* Fe2CoNiB4 (Pm), 2 + 2 superlattice: DFT (PBE) (remark: doubtful: the average over energy may be far from the value at the Fermi level itself, and can even change the other way) spin polarization near EF -37.82 %